Crystal, Method, Remark, Result
I-42d ZnSnP2 (101) with a P63/mmc Ru (10-10) overlayer, r2SCAN+rVV10 with HSE06 band edges, this method failed a lab check: a barrier's change between two metals on one substrate, electron barrier 1.13 eV; hole barrier 0.59 eV
Lu3Si5–AlSb (110) interface, r2SCAN with HSE06 band edges, this method failed a lab check: a barrier's change between two contacts on one III–V crystal; this method failed a lab check: a barrier's change between two nitrides or other such compounds on Si or Ge, electron barrier 0.80 eV; hole barrier 0.77 eV
P63/mmc YSF (0001)/R-3m Bi2Se3 (0001) stack, r2SCAN+rVV10, -, work of separation 0.35 J/m²; shortest distance across 3.09 Å; interface dipole 0.63 eV
I4/m Ti5Te4 (110)/P-3m1 CaCd2Sb2 (10-11) stack, r2SCAN+rVV10, this method failed a lab check: work of separation, work of separation 0.51 J/m²
Ti (0001)–Bi2O3 (−101) interface, r2SCAN+rVV10 with HSE06 band edges, the interface didn't stay intact, electron barrier 1.06 eV
P-3m1 Ta2C(01-11) on Pnma SrHfO3(010), r2SCAN+rVV10 with HSE06 band edges, this method failed a lab check: a barrier's change between two metals on one substrate, electron barrier 1.60 eV; hole barrier 4.14 eV
InAs with an amorphous Si0.9B0.1O1.95 overlayer, r2SCAN with hybrid band edges, a learned potential made the glass; this method failed its lab check, electron barrier 5.255 eV; hole barrier 4.529 eV
R3c Ag3AsSe3 (11-20)/P42/mnm GeO2 (110) stack, r2SCAN+rVV10, -, work of separation 0.55 J/m²; shortest distance across 2.21 Å; interface dipole -0.90 eV